Simulation summary

Zn₅O₄ [P4̄m2]; DFT (r2SCAN); E_form -1.4 eV per atom
Al₂RuO₅ [Cmcm]; DFT (r2SCAN); mean atomic volume 11 Å³ per atom
ScZrF₇ [Imm2]; r2SCAN+rVV10; calculated density 3.56 g/cc; crystal binding energy relative to isolated atoms 5.97 eV per atom
Ni2TeS [R3m]; r2SCAN+rVV10; net magnetic moment μ 0.0 Bohr magnetons per atom
Ba₂CuSe₃ [Pnma]; DFT (r2SCAN); calculated density 5.44 g/cc; decomposition energy (negative if stable) 55 meV/atom; crystal binding energy relative to isolated atoms 4.20 eV per atom; density of states at the Fermi level 0.76 per eV per atom
La₄NiMn₃O₁₂ [R3̄]; r2SCANh; E_form -2.9 eV per atom
WTcSi [Pnma]; DFT (r2SCAN); net magnetic moment μ 0.0 Bohr magnetons per atom
Ti₂NbAl [Fm3̄m]; DFT (r2SCAN); mean atomic volume 17 Å³ per atom
La₂CuSiN₄ [P1̄]; DFT (r2SCAN); calculated density 5.81 g/cc; decomposition energy (negative if stable) 79 meV/atom; crystal binding energy relative to isolated atoms 5.62 eV per atom
CsTe₃I [P2]; DFT (r2SCAN); calculated density 4.44 g/cc; decomposition energy (negative if stable) 59 meV/atom; crystal binding energy relative to isolated atoms 2.40 eV per atom
La₃Nb₂Ge₂ [P4/nmm]; DFT (r2SCAN); calculated density 6.75 g/cc; decomposition energy (negative if stable) 92 meV/atom; crystal binding energy relative to isolated atoms 5.19 eV per atom; density of states at the Fermi level 0.58 per eV per atom
CrAlSi₂ [Cmcm]; DFT (r2SCAN); calculated density 4.13 g/cc; decomposition energy (negative if stable) 155 meV/atom; crystal binding energy relative to isolated atoms 4.15 eV per atom; density of states at the Fermi level 0.35 per eV per atom
InTe2 [P21/c]; r2SCAN+rVV10; mean atomic volume 35 Å³ per atom
BaSiBi₂ [P2₁]; DFT (r2SCAN); calculated density 6.96 g/cc; decomposition energy (negative if stable) 155 meV/atom; crystal binding energy relative to isolated atoms 3.26 eV per atom; density of states at the Fermi level 0.16 per eV per atom
CaTcO₃ [Pnma], (101)-oriented surface; DFT (r2SCAN) (remark: may be polar); surface energy σ 1.5 J m-2
Bi₃RhZrIr₃O₁₄ [R3̄m]; r2SCAN, under hydrostatic pressure; hydrostatic bulk modulus 213 GPa
In2Ge3O2 [P-421m]; DFT (r2SCAN); net magnetic moment μ 0.0 Bohr magnetons per atom
SrFeAlTiN₂ [P2₁/m]; DFT-PBEsol; mean atomic volume 14 Å³ per atom
Ni₄AlSi₃ [Pm], (111)-oriented surface, no spin; DFT (r2SCAN); surface energy σ 1.9 J m-2
YSc2Ge [P42/n]; DFT (r2SCAN); largest atomic magnetic moment 0.30 μ_B; spontaneous magnetization 0.00 T; absolute value of the spin polarization at E_F 0.00 %; energetic preference for ferromagnetism over the lowest-lying alternative ordering -18 meV per magnetic atom
BaSrIn2Se5 [Cmcm]; DFT (r2SCAN); calculated density 4.75 g/cc; decomposition energy (negative if stable) 126 meV/atom; crystal binding energy relative to isolated atoms 3.75 eV per atom
GeV₃OS₄ [Amm2]; r2SCAN+rVV10; net magnetic moment μ 0.0 Bohr magnetons per atom
YCu₄Al [F4̄3m]; DFT (r2SCAN); mean atomic volume 15 Å³ per atom
LiNbO3-type ZnSnO3 [R3c]; hybrid DFT (HSE06); calculated minimum direct band gap 3.20 eV; calculated E_g (with SOC) 3.19 eV; calculated density 6.87 g/cc; decomposition energy (negative if stable) 42 meV/atom [experimental value: band gap 3.4 eV]